[N12] C15 NbCr2 (Fd-3m, #227): density of states within about 0.4 eV of the Fermi level = 1.157 states/eV per atom
[r²SCAN] Pd5Ag2Au (Cmmm, #65): bulk modulus = 158 GPa
[LDA] Cs2SnBr4I2 (I4/mmm, #139), (100) surface, 11.9 Å film (remark: doubtful: it includes the strain energy of another functional's geometry): surface energy = 0.16 J/m2
[HSE06] TiPdNiAl (F-43m, #216), (110) surface, 12.8 Å film: work function = 4.31 eV
[PBEsol] Eu2Se3S (Imm2, #44): volume = 25.1 Å³/atom
[MS-B86bl] Fe3Ge (Pm-3m), Ag substituting for Fe, 1 in 24 (remark: doubtful: it includes the strain energy of another functional's geometry): substitution energy = 1.72 eV
[r2SCAN+D3(BJ)] Hf3Ti5N8 (R-3m), O substituting for N (site 3 of 4), 12.5% O: density of states within about 0.4 eV of the Fermi level = 0.391 states/eV per atom
[r2SCAN+rVV10] VCrMnGe (F-43m) (remark: doubtful): density of states within about 0.4 eV of the Fermi level = 0.503 states/eV per atom, spin polarisation near the Fermi level = -86.76 %, largest spin moment on one atom = 1.792 μB